First-principles data

At the Boltzmann equation in r2SCAN+rVV10 level, NdB2N2Br3 (Pma2) (temperature: 300) shows a mean phonon Γ/ω (r2SCAN+vdW, 300 K) of 9.7 %.